## Co-Cu-In compound Co3CuIn4 in P3m1
rVV10 results
volume: 19 Å^3/atom

## Pd-Ni-Sn compound Pd2NiSn4 in R-3m, +3% uniaxial strain along [1-100]
DFT (PBEsol) results
volume: 20 Å^3/atom

## Ba-In-Bi compound Ba3In2Bi4 in C2/m, +1% uniaxial strain along [001]
DFT (PBEsol) results
volume: 37 Å^3/atom

## Fe-Co-Pt-Ni compound Fe2CoPt2Ni3 in Pmmm, -1.5% uniaxial strain along [100]
EAM (force field) results
volume: 12 Å^3/atom

## ordered Sn1.5Ge1.5Cl8 in P1, +4.5% uniaxial strain along [100]
rVV10 results
volume: 26 Å^3/atom

## cesium magnesium zinc arsenide CsMgZn3As3 in Pmm2
DFT (r2SCAN) results
volume: 24 Å^3/atom

## Ru-Pt-Ag-Ir compound RuPt2AgIr4 in R-3m
DFT (r2SCAN) results
volume: 15 Å^3/atom

## N in Immm, at 1.5 GPa
HSE06+D3 results
volume: 17 Å^3/atom

## Hf2NbS3Te3 in P3m1, -3% biaxial strain in the (0001) plane
rev-vdW-DF2 results
volume: 23 Å^3/atom

## CsMnBiCl6 in P312
DFT-LDA results
volume: 31 Å^3/atom

## cerium iron germanide Ce2FeGe4 in Amm2, -1% uniaxial strain along [100]
DFT (PBEsol) results
volume: 19 Å^3/atom

## Ti5WMn4 in P4/mmm, at 4 GPa
hybrid DFT (HSE06) results
volume: 13 Å^3/atom

## barium bismuth oxide Ba2Bi2O5 in P21/c, +0.75% uniaxial strain along [010]
SevenNet-0+D3(BJ) (machine-learned potential) results
volume: 19 Å^3/atom

## Ti2PtSiGe in I4/m
DFT (PBEsol) results
volume: 15 Å^3/atom

## RuPd3GeSi3 in R3
DFT (PBEsol) results
volume: 14 Å^3/atom

## Pt-Al compound Pt5Al3 in Pbam
HSE03 results
volume: 14 Å^3/atom